Computed values

cubic La$_{4}$ZnAs$_{4}$O (space group P$\bar{4}$3m, cubic), (001) in-plane biaxial strain of -1.5% | SevenNet-l3i5+D3(BJ) (machine-learned potential) | cell volume per atom 24 Å3/atom
Ag2Mg2CO (space group R3m) | MACE-MPA-0 (machine-learned potential) | cell volume per atom 14 Å3/atom
orthorhombic LiZr$_{2}$NiIn (space group Cmmm, orthorhombic) | DFT (PBE) | cell volume per atom 19 Å3/atom
orthorhombic ordered In$_{0.25}$Ga$_{0.75}$Sb (space group Amm2, orthorhombic), 4 GPa | DFT (PBEsol) | cell volume per atom 28 Å3/atom